{"formula": "Sc₂InAlN₄", "sg": "P2/m, #10", "xc": "DFT (LDA)", "Hill-averaged shear modulus G_H [GPa]": 136.8, "aggregate Young's modulus Y (VRH) [GPa]": 341.0, "Hill-averaged Poisson ratio": 0.247, "polycrystalline longitudinal elastic wave velocity v_l [km/s]": 8.509, "transverse wave speed c_T in a polycrystalline solid [km/s]": 4.934}
{"formula": "Zr3GeO8", "sg": "Cmmm", "case": "on the lattice of Sn3GeO8", "xc": "rigid-ion Morse (force field)", "Hill-averaged shear modulus G_H [GPa]": 127.2, "aggregate Young's modulus Y (VRH) [GPa]": 340.0, "Hill-averaged Poisson ratio": 0.337, "polycrystalline longitudinal elastic wave velocity v_l [km/s]": 9.420, "transverse wave speed c_T in a polycrystalline solid [km/s]": 4.676, "θ_D^el [K]": 696.6}